First-principles data

According to r2SCAN, Si(001)/CoSi(001) heterointerface with B atoms occupying Si sites (0.67×10¹⁴ per cm²) (remark: the contact is strongly strained; the reference site may not be converged; an idealized interface; this method failed its lab check) has an E(impurity at interface) − E(impurity in bulk Si) of -0.71 eV and an energy of segregation to the interface from within CoSi of -1.18 eV. At the r2SCAN level, the YZn/GaN(000-1) contact shows an interfacial energy per unit area (γ<sub>int</sub>) of 0.30 J/m². According to r2SCAN+rVV10, P63/mcm Hf5Al3N(10-10) on R3m BaTiO3(11-20) has a shortest interatomic distance across the interface of 1.88 Å and an interface dipole potential of 1.11 eV. At the r2SCAN+rVV10 level, Pm-3n Mo<sub>3</sub>Si(110) grown on R3m GeTe(11-20) shows a shortest interatomic distance across the interface of 2.59 Å and an interface dipole potential of -0.94 eV.